Simulation summary

Cr2N5Nb2Ta in Imm2, no. 44; optB88-vdW; net magnetic moment μ: 0.46 μB/atom
Fe6CoGe in P4/mmm; r2SCAN; net magnetic moment μ: 2.13 μB/atom
Fe4CoNi15 in P4/mmm, -3% uniaxial strain along [110], other dimensions held; HISS; net magnetic moment μ: 1.38 μB/atom
As2Ba2MnO2Zn2 in I4/mmm, no. 139, spins alternating (110) planes; HSE06; net magnetic moment μ: 0.00 μB/atom
Co9FeIn2N3 in P-3m1, no. 164; MS-B86bl; net magnetic moment μ: 0.96 μB/atom
FeHfMnRh in P4/nmm, no. 129; PBEsol; net magnetic moment μ: 1.05 μB/atom
FeMg2O4 in Cmmm, no. 65, spins up-up-down; HSEsol; net magnetic moment μ: 0.10 μB/atom
Al3CuTi2 in P63/mmc, no. 194, +1.2% shear strain between [11-20] and [0001]; r2SCAN; net magnetic moment μ: 0.28 μB/atom
copper(II) hexafluorozirconate (CuZrF6) in P21/c, no. 14; HSE06; net magnetic moment μ: 0.12 μB/atom
OsRb3Se4 in I4/mmm, no. 139; r2SCAN; net magnetic moment μ: 0.21 μB/atom
Fe2Al3 in P-3m1, on the lattice of Fe2Ga3; HSE06; net magnetic moment μ: 0.92 μB/atom
CuMo2O8Zn in P-1, no. 2, at 4 GPa; PBEsol; net magnetic moment μ: 0.08 μB/atom
Fe2Mn in C2/m, +3% uniaxial strain along [010], other dimensions held; HSE06; net magnetic moment μ: 0.00 μB/atom
Cr2As in Fm-3m; r2SCAN (remark: not the ground state); net magnetic moment μ: 2.30 μB/atom
Co5Si3U in P4/mmm, no. 123, +2.25% biaxial strain in the (001) plane, other dimensions held; HSE06 (remark: doubtful: a control may not isolate what it is meant to, or may not be quite as described); net magnetic moment μ: 0.94 μB/atom
MnSe4Ti in C2/m, no. 12; PBEsol+SOC; net magnetic moment μ: 0.49 μB/atom
MgNi3 in I4/mmm, no. 139, on the lattice of Pd3Mg; TM; net magnetic moment μ: 0.40 μB/atom
Co4Ga2MgV in P4/mmm, no. 123, on the lattice of MgVRh4Ga2; LDA; net magnetic moment μ: 0.15 μB/atom
BiN2U2 in I4/mmm, no. 139; PBEsol; net magnetic moment μ: 0.60 μB/atom
MnNiRhTa in I-4m2, no. 119, -0.75% uniaxial strain along [001]; HSE06 (remark: doubtful: it relaxed to a cell whose proportions differ from the given one's by over 8%); net magnetic moment μ: 0.00 μB/atom
Cr2PdTe6 in P-31m, at 4 GPa; OFR2; net magnetic moment μ: 0.56 μB/atom
Co2Pd2Cu3 in Imm2, on the lattice of Co2Pd2Ni3; r2SCAN; net magnetic moment μ: 0.62 μB/atom
D03 GaMn3 in Fm-3m, no. 225; r2SCAN (remark: not the ground state); net magnetic moment μ: 1.62 μB/atom [measured: GaMn3 (cubic D0_3, Fm-3m): saturation moment per atom = 0.133 μB (film, 300 K, on V-buffered MgO, possible atomic disorder)]
LaCe2In2 in Imm2, -0.8% uniaxial strain along [100]; PBEsol; net magnetic moment μ: 0.24 μB/atom
MgNi8 in I4/mmm, no. 139; PBEsol; net magnetic moment μ: 0.41 μB/atom
CoCu3Ni in Imm2, no. 44, +5.4% shear strain between [001] and [010]; r2SCAN; net magnetic moment μ: 0.43 μB/atom
cobalt(III) oxyfluoride (CoOF) in P41212, no. 92, spins parallel; r2SCAN; net magnetic moment μ: 0.69 μB/atom
Eu2CN2Cl2 in C2/m; HSE06; net magnetic moment μ: 2.00 μB/atom
Fe2O3Pr2Se2 in I4/mmm, no. 139, -1.5% biaxial strain in the (001) plane; PBEsol; net magnetic moment μ: 1.13 μB/atom
Zr6FeCu5 in Immm, on the lattice of Zr6FeCd5; PBEsol; net magnetic moment μ: 0.09 μB/atom
Co3O7P in R3m, no. 160; optB88-vdW (remark: not the ground state); net magnetic moment μ: 0.15 μB/atom
chromium titanium aluminium carbide (TiCr2AlC2) in P63/mmc, no. 194; HSEsol; net magnetic moment μ: 0.76 μB/atom